1. intermetallic SrCaAu4Sn2 (R-3m, #166), 119Sn Mössbauer parameters: r2SCAN meta-GGA Sn Mössbauer isomer shift with respect to CaSnO3 or SnO2 2.27 mm/s, quadrupole splitting ΔE_Q of Sn -0.18 mm/s, electric field gradient V_zz at Sn 2.20 ×10²¹ V/m², asymmetry parameter of the electric field gradient at Sn 0.00